HISS gives NaCl-type indium arsenide a density of states N(E) averaged over approximately E<sub>F</sub> ± 0.2 eV of 0.459 states/eV per atom and a mean Fermi velocity ⟨v<sub>F</sub>⟩ of 8.850 10⁵ m/s.
DFT-LDA predicts that intermetallic ZrMoZn<sub>4</sub> (#216) has a density of states N(E) averaged over approximately E<sub>F</sub> ± 0.2 eV of 0.471 states/eV per atom.
DFT (PBEsol) gives Hg4SSeTe2 (R-3m) (at 1.5 GPa) a density of states N(E) averaged over approximately E<sub>F</sub> ± 0.2 eV of 0.546 states/eV per atom.
SG4 predicts that intermetallic Ag<sub>6</sub>In (#12) has a density of states N(E) averaged over approximately E<sub>F</sub> ± 0.2 eV of 0.278 states/eV per atom.
HSE06 hybrid DFT predicts that Cd<sub>3</sub>BeN<sub>2</sub>O (#123) has a density of states N(E) averaged over approximately E<sub>F</sub> ± 0.2 eV of 0.060 states/eV per atom.
HISS+SOC predicts that Ta2Al3 (Fdd2) has a density of states N(E) averaged over approximately E<sub>F</sub> ± 0.2 eV of 0.454 states/eV per atom.
HSE06 hybrid DFT predicts that δ-hafnium nitride (+3.6% shear strain between [001] and [110]) has a density of states N(E) averaged over approximately E<sub>F</sub> ± 0.2 eV of 0.256 states/eV per atom, a mean Fermi velocity ⟨v<sub>F</sub>⟩ of 12.49 10⁵ m/s, a strain energy of 5.459 meV/atom and a stress in shear of 4.540 GPa.
HSE06 hybrid DFT predicts that intermetallic TaRh<sub>2</sub>Zn (#225) has a density of states N(E) averaged over approximately E<sub>F</sub> ± 0.2 eV of 0.522 states/eV per atom and a mean Fermi velocity ⟨v<sub>F</sub>⟩ of 4.066 10⁵ m/s.
rVV10 gives Lu2N (R-3m) (on the lattice of Y2N) a density of states N(E) averaged over approximately E<sub>F</sub> ± 0.2 eV of 0.847 states/eV per atom.
DFT-LDA predicts that intermetallic BaCdGa (#194) (on the lattice of BaCdSn) has a density of states N(E) averaged over approximately E<sub>F</sub> ± 0.2 eV of 1.198 states/eV per atom.
DFT (PBEsol) predicts that intermetallic V<sub>4</sub>WRu (#65) (-3% biaxial strain in the (001) plane, other dimensions held) has a density of states N(E) averaged over approximately E<sub>F</sub> ± 0.2 eV of 0.472 states/eV per atom, a strain energy of 45.91 meV/atom and a half-trace of the in-plane stress tensor (compression negative) of -19.78 GPa.
vdW-DF-C09 predicts that Ba2MgCd3Ge4 (C222) (-0.5% biaxial strain in the (001) plane) (remark: doubtful) has a density of states N(E) averaged over approximately E<sub>F</sub> ± 0.2 eV of 0.314 states/eV per atom.
TM gives Nb<sub>4</sub>AlC<sub>2</sub>P (#187) a density of states N(E) averaged over approximately E<sub>F</sub> ± 0.2 eV of 0.368 states/eV per atom.
r2SCAN meta-GGA gives TiHfCu2Ge4 (P4mm) (on the lattice of TiTaCu2Ge4) a density of states N(E) averaged over approximately E<sub>F</sub> ± 0.2 eV of 0.415 states/eV per atom.
HISS gives molybdenum palladium germanide (MoPdGe) (#189) (on the lattice of TiPdGe) a density of states N(E) averaged over approximately E<sub>F</sub> ± 0.2 eV of 0.571 states/eV per atom.
DFT-LDA predicts that GaSb<sub>4</sub>P<sub>2</sub>As<sub>3</sub> (#119) has a density of states N(E) averaged over approximately E<sub>F</sub> ± 0.2 eV of 0.338 states/eV per atom.
DFT (PBEsol) gives NbW3Ti2C3 (P3m1) (on the lattice of NbW3Mo2C3) a density of states N(E) averaged over approximately E<sub>F</sub> ± 0.2 eV of 0.426 states/eV per atom.
DFT (PBEsol) gives TiMo2Ru3 (P4/mmm) (on the lattice of TiTa2Ru3) a density of states N(E) averaged over approximately E<sub>F</sub> ± 0.2 eV of 1.155 states/eV per atom.
DFT (PBEsol) gives intermetallic TaPt<sub>5</sub> (#12) (+3% biaxial strain in the (001) plane) a density of states N(E) averaged over approximately E<sub>F</sub> ± 0.2 eV of 0.685 states/eV per atom, a strain energy of 29.95 meV/atom and a half-trace of the in-plane stress tensor (compression negative) of 10.00 GPa.
HISS+SOC gives intermetallic Nb<sub>2</sub>Al<sub>3</sub> (#83) (on the lattice of Zr2Al3) a density of states N(E) averaged over approximately E<sub>F</sub> ± 0.2 eV of 0.414 states/eV per atom.
DFT-LDA gives Tl<sub>2</sub>O<sub>2</sub>ClI (#25) (+1.2% biaxial strain in the (001) plane) a density of states N(E) averaged over approximately E<sub>F</sub> ± 0.2 eV of 0.143 states/eV per atom.
N12 gives Sc2AgZn (Cmcm) a density of states N(E) averaged over approximately E<sub>F</sub> ± 0.2 eV of 0.889 states/eV per atom.
r²SCAN+SOC predicts that calcium rhodium phosphide (CaRh<sub>4</sub>P<sub>3</sub>) (#123) has a density of states N(E) averaged over approximately E<sub>F</sub> ± 0.2 eV of 0.345 states/eV per atom.
DFT (PBEsol) predicts that intermetallic Mn<sub>3</sub>FeAl<sub>4</sub> (#123) has a density of states N(E) averaged over approximately E<sub>F</sub> ± 0.2 eV of 0.739 states/eV per atom, a spin polarisation of the electronic states near the Fermi level of -50.65 %, a c<sub>11</sub> of 274.9 GPa, a c<sub>12</sub> of 99.85 GPa, a c<sub>13</sub> of 136.6 GPa and a c<sub>44</sub> of 138.4 GPa.